DFT results

## In₃AlN₂Sb₂ (Cm)
r²SCAN results
Sb-site bond length averaged over the 4 nearest neighbours: 2.909 Å

## Sb₃GaS₄Te₂ (Cm)
r²SCAN results
Sb-site bond length averaged over the 4 nearest neighbours: 2.860 Å